First-principles data

MACE-MPA-0 (machine-learned potential) gives a (010) slab of GeSnO4 (Cmmm, orthorhombic) (t_film = 13.3 Å) a surface energy of 1.02 J/m².

PBE gives a (001) slab of α-Fe (t_film = 4.2 Å) a surface energy of 2.52 J/m². Experiment gives Fe (bcc, Im-3m) a mean surface energy of 2.1 J/m².

BLYP predicts that a (010) slab of monoclinic Li2ZrO3 (C2/c, monoclinic) (t_film = 9.1 Å) (remark: doubtful: it includes the strain energy of another functional's geometry) has a surface energy of 2.16 J/m².

BLYP predicts that a (100) slab of Hf4AuZn (C2/m, monoclinic) (t_film = 22.7 Å) (remark: doubtful: it includes the strain energy of another functional's geometry) has a surface energy of 2.35 J/m².

vdW-DF-cx predicts that a (001) slab of Ru2Ir (C2/m, monoclinic) (t_film = 6.2 Å) (remark: doubtful: it includes the strain energy of another functional's geometry) has a surface energy of 3.85 J/m².

PBEsol predicts that a (001) slab of Mo (t_film = 9.4 Å) has a surface energy of 3.54 J/m². Experimentally, Mo (Im-3m) has a mean surface energy of 1.96 J/m² (at melting point).

WC gives a (001) slab of B1 PbSe (t_film = 18.5 Å) a surface energy of 0.24 J/m².

PBEsol predicts that a (010) slab of PdAuSn8 (C222, orthorhombic) (t_film = 11.6 Å) has a surface energy of 0.46 J/m².

PBE predicts that a (0001) slab of W4Mo (R-3m, rhombohedral) (t_film = 18.2 Å) (remark: doubtful: it includes the strain energy of another functional's geometry) has a surface energy of 3.54 J/m².

PBE gives a (111) slab of fluorite-type CoSi2 (Fm-3m, cubic) (t_film = 15.3 Å) (remark: doubtful: it includes the strain energy of another functional's geometry) a surface energy of 1.43 J/m².

PBEsol predicts that a (100) slab of VRh2Sn (I4/mmm, tetragonal) (t_film = 6.0 Å) has a surface energy of 2.12 J/m².

SevenNet-0 (machine-learned potential) gives a (110) slab of FeCoNi (I4mm, tetragonal) (t_film = 5.2 Å) a surface energy of 1.95 J/m².

PBEsol gives the (100) surface of Mg5ZnO6 (C2/m) (6.3 Å film) a surface energy of 1.00 J/m².

PBE gives a (001) slab of NaCl-type HfC (t_film = 11.6 Å) a surface energy of 1.72 J/m². Measurements on HfC (phase not stated) find a mean surface energy of 1.825 J/m² (1773 K, multiphase equilibrium).

r²SCAN predicts that a (110) slab of δ′-Ti2N (t_film = 10.2 Å) has a surface energy of 2.95 J/m².

r²SCAN predicts that the (010) surface of HfZrTiN3 (Imm2) (6.7 Å film) (remark: doubtful: it includes the strain energy of another functional's geometry) has a surface energy of 1.50 J/m².